{"formula": "amorphous Ga-Zn mixed oxide with a molar Ga-to-Zn ratio of 2:1", "case": "O atom (bonded to 1 Ga and 2 Zn; 2.94 Å from the defect) at an O vacancy holding one H (charge +1; as H on metal; the missing O was bonded to 2 Ga and 1 Zn; nearest metals Ga at 1.6 Å, Zn at 1.9 Å, Ga at 2.1 Å, Zn at 3.4 Å and Zn at 3.7 Å)", "xc": "r2SCAN meta-GGA", "remark": "not checked against measurements; a learned potential made the glass; without the cell's charged background, about 0.2 eV higher per unit of positive charge; with the core hole its sign may differ", "initial-state ΔBE(O 1s) vs. the O mean in the defect-free film [eV]": -0.51, "O 1s BE shift (initial state only, same atom, defective minus pristine) [eV]": -0.12}
{"formula": "O_3≡Si• defect near the SiO2/Si(001) interface (model 4)", "case": "3.8 Å into the amorphous SiO2 from interface 1, total charge +1, reaction: Si-H + H on an anion → bare Si + H2", "xc": "HISS", "remark": "one path at one site in one model; the bonds that change differ from those named; the same calculation in HSE06 missed its lab check", "activation energy for the reverse reaction, Ea,r [eV]": 0.89}
{"formula": "tetragonal GeO2", "case": "Tc_Ge, charge +1, spin 1, about C2h symmetry, nucleus: O with 3 Ge at 1.88 to 1.91 Å, 3.45 Å from the atom with the most spin, mean of 4 alike", "xc": "DD-PBE0 on HSE06 geometries", "remark": "the ground state is unsure", "isotropic ¹⁷O hyperfine constant A_iso [MHz]": -3.77, "anisotropic ¹⁷O hyperfine coupling constant b (A∥ = a + 2b) [MHz]": -0.62, "¹⁷O quadrupole coupling constant [MHz]": 8.10, "net spin within the atom's Voronoi cell [electrons]": 0.007}
{"formula": "the aqueous cleavage of the Si-N bond of Si(SiH3)3-NHSiH3 (a cluster model of silicon-rich nitride) by HF2⁻", "case": "3 further explicit waters, etchant at 1 mol/L, associative path", "xc": "ωB97M-V/SMD//B3LYP-D4", "remark": "this method missed its lab check; ωB97M-V's Si-N barriers are far below those from measured etch rates", "overall free-energy barrier ΔG‡ (25 °C, largest climb from the reactants or any earlier minimum) [kJ mol⁻¹]": 44.7, "decadic logarithm of the Eyring–Polanyi rate per bond in s⁻¹ at 25 °C with etchant at 1 mol dm⁻³": 5.0, "Eyring log(k2/M⁻¹ s⁻¹) per bond at 25 °C and infinite dilution": 5.0}